When the complex formed by a B dopant on an In site and H at an interstitial site in InP (q = -1, C3v) is calculated with r²SCAN (remark: the defect has a further local mode, which wasn't calculated), the B-H bond distance at the defect in the 64-site cell with one k-point is 1.208 Å and the net spin magnetic moment is 0 μ_B.